Simulation summary

Crystal; System; Theory; Remark; (+4/+2) charge transition level above the VBM of monoclinic HfO2 [eV]
an O vacancy with added 2 H near the interface of monoclinic HfO2(001) on amorphous SiO2; 5.9 Å into the monoclinic HfO2 from interface 1; r2SCAN; "one site in one model; the passivant doesn't stay bonded at the defect; its depth differs with its charge; the same calculation in HSE06 missed its lab check"; 0.94